DFT results

[Ti(C5HF6O2)(OH)3(H2O)] in aqueous solution, distorted octahedral, singlet, ligand bound by 2 carbonyl O; ligand, in any protonation state: hexafluoroacetylacetonate
functional: ωB97M-V/SMD//B3LYP-D4 with no outer waters
lowest Wiberg bond order from Ti to the ligand's carbonyl O: 0.32
highest Wiberg bond order from Ti to the ligand's carbonyl O: 0.36
smallest Ti–O(hydroxide) Wiberg bond index (WBI): 0.98
largest Ti–O(hydroxo) Wiberg bond index: 1.00
Ti–OH2 Wiberg bond index: 0.23